At the PBEsol ΔSCF on r2SCAN geometries level, In incorporated on the Hf sublattice paired with interstitial Cu in monoclinic hafnium dioxide (charge 0, atom: Cu with 5 O at 1.98 to 2.32 Å, 1 In at 2.46 Å and 2 Hf at 2.66 to 2.80 Å, part of the defect) (remark: such values missed their lab check, which had only other elements) shows a Cu 2p core-level shift with respect to Cu_Hf in the -3 charge state of 2.45 eV.